DFT results

Within r²SCAN, SrIrSn2Ge (space group I4mm) is found to have a V<sub>zz</sub> at the Ge nucleus of -12.4 ×10²¹ V/m², a (V<sub>xx</sub> − V<sub>yy</sub>)/V<sub>zz</sub> at the Ge site of 0.00, a magnitude of C<sub>Q</sub>(Ge) of 58.9 MHz and a highest Ge NQR frequency of 9.82 MHz.

C10H13ClO2 (space group P21) was studied in r2SCAN+rVV10, where its V<sub>zz</sub> at the Cl nucleus equals 34.9 ×10²¹ V/m², its (V<sub>xx</sub> − V<sub>yy</sub>)/V<sub>zz</sub> at the Cl site equals 0.17, its magnitude of C<sub>Q</sub>(Cl) equals 68.9 MHz and its highest Cl NQR frequency equals 34.6 MHz.

Within r2SCAN+rVV10, CeSeBr (space group P2<sub>1</sub>/c, No. 14) is found to have a V<sub>zz</sub> at the Se nucleus of 1.41 ×10²¹ V/m², a (V<sub>xx</sub> − V<sub>yy</sub>)/V<sub>zz</sub> at the Se site of 0.66, a V<sub>zz</sub> at the Br nucleus of -9.84 ×10²¹ V/m², a (V<sub>xx</sub> − V<sub>yy</sub>)/V<sub>zz</sub> at the Br site of 0.85, a magnitude of C<sub>Q</sub>(Br) of 73.5 MHz and a highest Br NQR frequency of 40.9 MHz.

Within r²SCAN, NiUS3 (space group Pnma) is found to have a V<sub>zz</sub> at the Ni nucleus of -12.3 ×10²¹ V/m², a (V<sub>xx</sub> − V<sub>yy</sub>)/V<sub>zz</sub> at the Ni site of 0.16, a magnitude of C<sub>Q</sub>(Ni) of 48.1 MHz and a highest Ni NQR frequency of 24.1 MHz.

BaMn<sub>2</sub>Bi<sub>2</sub> (space group I4/mmm, No. 139) was studied in r2SCAN+rVV10, where its V<sub>zz</sub> at the Ba nucleus equals -0.98 ×10²¹ V/m², its (V<sub>xx</sub> − V<sub>yy</sub>)/V<sub>zz</sub> at the Ba site equals 0.00, its magnitude of C<sub>Q</sub>(Ba) equals 5.56 MHz, its highest Ba NQR frequency equals 2.78 MHz, its V<sub>zz</sub> at the Mn nucleus equals 1.40 ×10²¹ V/m² and its (V<sub>xx</sub> − V<sub>yy</sub>)/V<sub>zz</sub> at the Mn site equals 0.00.

Within r²SCAN, Ca<sub>2</sub>PdAuAs<sub>2</sub> (space group P-6m2, No. 187) is found to have a V<sub>zz</sub> at the Ca nucleus of -0.08 ×10²¹ V/m², a (V<sub>xx</sub> − V<sub>yy</sub>)/V<sub>zz</sub> at the Ca site of 0.00, a magnitude of C<sub>Q</sub>(Ca) of 0.083 MHz and a highest Ca NQR frequency of 0.018 MHz.

BaAg<sub>2</sub>SiTe<sub>2</sub>S<sub>2</sub> (space group C2, No. 5) was studied in r2SCAN+rVV10, where its V<sub>zz</sub> at the Te nucleus equals 34.4 ×10²¹ V/m², its (V<sub>xx</sub> − V<sub>yy</sub>)/V<sub>zz</sub> at the Te site equals 0.87, its V<sub>zz</sub> at the S nucleus equals 9.57 ×10²¹ V/m², its (V<sub>xx</sub> − V<sub>yy</sub>)/V<sub>zz</sub> at the S site equals 0.65, its magnitude of C<sub>Q</sub>(S) equals 16.1 MHz and its highest S NQR frequency equals 8.57 MHz.

CaTi<sub>2</sub>Pt<sub>2</sub> (space group I4/mmm, No. 139) was studied in r²SCAN, where its V<sub>zz</sub> at the Ca nucleus equals 1.69 ×10²¹ V/m², its (V<sub>xx</sub> − V<sub>yy</sub>)/V<sub>zz</sub> at the Ca site equals 0.00, its magnitude of C<sub>Q</sub>(Ca) equals 1.66 MHz, its highest Ca NQR frequency equals 0.357 MHz, its V<sub>zz</sub> at the Ti nucleus equals 3.36 ×10²¹ V/m² and its (V<sub>xx</sub> − V<sub>yy</sub>)/V<sub>zz</sub> at the Ti site equals 0.00.

Ba2Au6ZnAl (space group R-3m) was studied in r²SCAN, where its V<sub>zz</sub> at the Ba nucleus equals -3.22 ×10²¹ V/m², its (V<sub>xx</sub> − V<sub>yy</sub>)/V<sub>zz</sub> at the Ba site equals 0.00, its magnitude of C<sub>Q</sub>(Ba) equals 18.4 MHz, its highest Ba NQR frequency equals 9.18 MHz, its V<sub>zz</sub> at the Zn nucleus equals -6.33 ×10²¹ V/m² and its (V<sub>xx</sub> − V<sub>yy</sub>)/V<sub>zz</sub> at the Zn site equals 0.00.

Within r2SCAN+U+rVV10, FeH<sub>10</sub>C<sub>8</sub>O<sub>12</sub> (space group P-1, No. 2) is found to have a V<sub>zz</sub> at the Fe nucleus of 16.4 ×10²¹ V/m² and a (V<sub>xx</sub> − V<sub>yy</sub>)/V<sub>zz</sub> at the Fe site of 0.22.

La<sub>2</sub>Ge<sub>2</sub>Bi (space group Cmmm, No. 65) was studied in r2SCAN+rVV10, where its V<sub>zz</sub> at the La nucleus equals 4.71 ×10²¹ V/m², its (V<sub>xx</sub> − V<sub>yy</sub>)/V<sub>zz</sub> at the La site equals 0.62, its magnitude of C<sub>Q</sub>(La) equals 23.5 MHz, its highest La NQR frequency equals 4.82 MHz, its V<sub>zz</sub> at the Ge nucleus equals -12.4 ×10²¹ V/m² and its (V<sub>xx</sub> − V<sub>yy</sub>)/V<sub>zz</sub> at the Ge site equals 0.28.

Within r²SCAN, Zr<sub>2</sub>Rh<sub>3</sub>Cu (space group P-3m1, No. 164) is found to have a V<sub>zz</sub> at the Zr nucleus of 3.21 ×10²¹ V/m², a (V<sub>xx</sub> − V<sub>yy</sub>)/V<sub>zz</sub> at the Zr site of 0.00, a magnitude of C<sub>Q</sub>(Zr) of 13.6 MHz, a highest Zr NQR frequency of 4.09 MHz, a V<sub>zz</sub> at the Cu nucleus of -0.39 ×10²¹ V/m² and a (V<sub>xx</sub> − V<sub>yy</sub>)/V<sub>zz</sub> at the Cu site of 0.00.